{"formula": "rhombohedral ordered In0.5Ga1.5O3", "sg": "R3", "xc": "HSE06@PBE", "calculated band gap [eV]": 3.39, "measured": "In0.5Ga1.5O3 (alloy): band gap = 4.55 eV (film)"}
{"formula": "trigonal ordered TiSe1.5Te0.5", "sg": "P3m1", "case": "+1% biaxial strain in the (0001) plane, other dimensions held", "xc": "LDA", "calculated band gap [eV]": 0.00}
{"formula": "Cd2SeTe", "sg": "R3m", "xc": "PBE+D3", "calculated band gap [eV]": 0.25}
{"formula": "trigonal ordered Sn0.5Si0.5O2", "sg": "P321", "case": "on the lattice of GeSiO4", "xc": "PBE0", "calculated band gap [eV]": 4.77}